Computed values

compound, space group, system, functional, result
BiMg2N, P63/mmc, (20-21)-oriented surface, r²SCAN, surface energy 0.8 J/m²
Tl2Ni2O7, Imma, -, phonons at Γ and the response to a field (r2SCAN+U), polar phonon's effective energy 17 meV